compound	symmetry	case	theory	remark	result
ZnSnS2	#12	-	r2SCAN meta-GGA	-	mean bond length between the Zn site and its 6 nearest neighbours 2.659 Å
Al4NP2Sb	P-4m2	-	SevenNet-l3i5 (machine-learned potential)	-	mean atomic volume 19.2 Å³ per atom
Na2CsNbO4	#121	under biaxial strain of -2% in the (001) plane	DFT-LDA	-	mean atomic volume 16.5 Å³ per atom
ZrNiCuSi2	#119	+2.4% axial strain along [100] at fixed cross-section	r²SCAN+rVV10	-	calculated band gap 0.00 eV
ZrZnGa	#216	-	DFT (PBEsol)	-	ΔH_f -0.20 eV per atom
Pt6SiGe3	#12	-0.8% [100] uniaxial strain	r2SCAN meta-GGA	without LO-TO splitting	highest optical phonon frequency at Γ 259 cm⁻¹
HfZrMo2	#225	-	DFT (PBEsol)	-	direction-averaged Drude plasma frequency 8.414 eV; ρ × λ (directional average) 3.901 10⁻¹⁶ Ω m²; Poisson's ratio ν_H in the Hill approximation 0.419; longitudinal acoustic velocity (polycrystalline average) 4.368 km s⁻¹; aggregate shear-wave velocity V_S 1.633 km s⁻¹; Debye temperature from elastic constants 211.2 K
AsTe2	#12	sheared by +1.5% between the [001] and [010] axes	DFT (PBEsol)	-	elastic strain energy 0.089 meV per atom; σ_shear 0.083 GPa
ZrAuCl6	#2	under biaxial strain of -3% in the (010) plane	HSE06+D3(BJ)	-	near-Fermi-level density of states (DOS, window half-width ≈ 0.2 eV) 0.516 states/eV per atom; elastic strain energy 11.22 meV per atom; average in-plane stress (tensile positive) -2.510 GPa
PdSe2F	#20	+2% [100] uniaxial strain	DFT (PBEsol)	-	lowest optical phonon frequency at Γ (imaginary shown as negative) 57.07 cm⁻¹
Ca2Sn3O8	#12	-2% [010] uniaxial strain	r2SCAN meta-GGA	-	ε_s 8.9
Cd4Hg4S7Se	#156	-	PET-OMAD-S (machine-learned potential)	-	mean atomic volume 25.4 Å³ per atom
Na3In3SeS5	#157	-	evGW0@r²SCAN	-	calculated direct gap E_g,dir 3.233 eV
Y3Sc2InN6	#12	-	HSE06 hybrid DFT	-	calculated direct gap E_g,dir 1.702 eV; reciprocal of the direction-averaged inverse hole effective mass 0.469 m_0; Hill shear modulus 123.8 GPa; E_VRH 302.9 GPa; Poisson's ratio ν_H in the Hill approximation 0.224; longitudinal acoustic velocity (polycrystalline average) 7.723 km s⁻¹
Zn2GeSiN4	#82	-	DFT-LDA	doubtful: it includes the strain energy of another functional's geometry	ΔH_f -0.94 eV per atom
AlPSe3	C2/m	-	MACE-MPA-0+D3(BJ) (machine-learned potential)	-	compression modulus 19 GPa